{"compound": "low-density a-InGaZnO₄ model with ρ = 5.53 g·cm⁻³", "system": "O atom (neighbours Ga at 1.84 Å (which has 4 O), Ga at 1.85 Å (4 O), In at 2.17 Å (3 O); 2.86 Å from the defect) at an O vacancy holding one H (charge 0; as H on metal; the missing O was bonded to 4 In; nearest metals In at 2.2 Å, In at 2.3 Å, In at 2.6 Å, In at 2.7 Å and Ga at 3.6 Å)", "method": "DFT-r2SCAN", "remark": "not checked against measurements; a learned potential made the glass; this form is never the stable one in HSE06", "¹⁷O isotropic hyperfine coupling constant [MHz]": -109, "¹⁷O HFC tensor principal value of least magnitude [MHz]": -98.0, "intermediate-magnitude principal value of the ¹⁷O hyperfine tensor [MHz]": -98.0, "¹⁷O hyperfine tensor eigenvalue of greatest magnitude [MHz]": -132}